crystal; case; theory; remark; result
Ca5Ti4O13 in the Ruddlesden-Popper structure; Cmc2_1 (No. 36), relaxed to zero stress, a ≤ b along the ideal RP parent axes; PBEsol; not checked against measurements; "average Ti polar off-centering along a 0.022 Å; average Ti polar off-centering along b 0.022 Å; site-averaged Ti polar displacement δc 0.000 Å"
perovskite (PbTiO3)_8 containing 1 substitutional Zr at Ti positions; space group P4mm, zero stress, pseudocubic axes with a ≤ b ≤ c; PBEsol; "not checked against measurements; functionals give different forms of the perovskite cell; includes local shifts around the defects"; "average Ti polar off-centering along a 0.000 Å; average Ti polar off-centering along b 0.000 Å; site-averaged Ti polar displacement δc 0.351 Å"
rutile TiO2 supercell (16 formula units) containing 1 oxygen vacancy and 2 La substituting for Ti; space group P1, lowest-energy configuration sampled, fully relaxed at zero pressure, a ≤ b in the parent rutile frame; PBEsol; "not checked against measurements; the rutile cell is partly reconstructed; the rutile cell can't hold a distortion that may lower it; undoped rutile TiO2 comes out much too soft; includes local shifts around the defects"; "average Ti polar off-centering along a 0.013 Å; average Ti polar off-centering along b 0.027 Å"
8-formula-unit BaTiO3 perovskite supercell with 1 La substituted for Ba and 1 Sc for Ti; one stress-free SQS supercell, R3m symmetry, apc ≤ bpc ≤ cpc; LDA; "not checked against measurements; includes local shifts around the defects"; "average Ti polar off-centering along a 0.075 Å; average Ti polar off-centering along b 0.075 Å; site-averaged Ti polar displacement δc 0.075 Å"
perovskite (SrTiO3)_8 containing 2 substitutional Pb at Sr positions; one special quasirandom structure relaxed to zero stress, space group Pm, pseudocubic a ≤ b ≤ c; PBEsol; "not checked against measurements; its symmetry isn't settled; omits the quantum motion that keeps real SrTiO3 non-polar; includes local shifts around the defects"; "average Ti polar off-centering along a 0.000 Å; average Ti polar off-centering along b 0.091 Å; site-averaged Ti polar displacement δc 0.097 Å"
lanthanum- and tungsten-doped TiO2 anatase (2 La and 1 W in place of titanium in 8 formula units); relaxed to zero stress, lowest-energy configuration sampled, SG P1, axes as in ideal anatase, a ≤ b; PBEsol; "not checked against measurements; the anatase cell is probably only metastable; the anatase cell is partly reconstructed; includes local shifts around the defects"; "average Ti polar off-centering along a 0.002 Å; average Ti polar off-centering along b 0.004 Å; site-averaged Ti polar displacement δc 0.004 Å; ionic contribution to the polarization based on formal charges 3.0 μC cm⁻²"
BaTiO3 perovskite with 2 Na on Ba sites and 1 oxygen vacancy per 8 f.u.; most stable configuration found, stress-free, Pm symmetry, pseudocubic setting (a ≤ b ≤ c); r²SCAN+rVV10; "not checked against measurements; includes local shifts around the defects"; "average Ti polar off-centering along a 0.000 Å; average Ti polar off-centering along b 0.063 Å; site-averaged Ti polar displacement δc 0.177 Å"
perovskite (SrTiO3)_8 containing 4 substitutional Ba at Sr positions; one quasi-random cell, (111) film clamped to the lattice of SrRuO3, space group Cc, pseudocubic axes a ≤ b ≤ c; PBEsol; "not checked against measurements; for one orientation of the dopants; omits the quantum motion that keeps real SrTiO3 non-polar; includes local shifts around the defects"; "average Ti polar off-centering along a 0.065 Å; average Ti polar off-centering along b 0.065 Å; site-averaged Ti polar displacement δc 0.069 Å"
perovskite (CaTiO3)_8 containing 1 substitutional Pb at Ca positions; stress-free, space group Pm, pseudocubic axes a ≤ b ≤ c; PBEsol; "not checked against measurements; the perovskite cell's tilts and polarity may come from its cation order; includes local shifts around the defects"; "average Ti polar off-centering along a 0.000 Å; average Ti polar off-centering along b 0.054 Å; site-averaged Ti polar displacement δc 0.051 Å"
(La + Sb)-doped rutile TiO2 (16-f.u. cell, Ti sites substituted with 1 La and 1 Sb); space group P1, lowest-energy configuration sampled, fully relaxed at zero pressure, a ≤ b in the parent rutile frame; LDA; "not checked against measurements; the rutile cell is partly reconstructed; the rutile cell can't hold a distortion that may lower it; undoped rutile TiO2 comes out much too soft; includes local shifts around the defects"; "average Ti polar off-centering along a 0.050 Å; average Ti polar off-centering along b 0.005 Å; site-averaged Ti polar displacement δc 0.015 Å"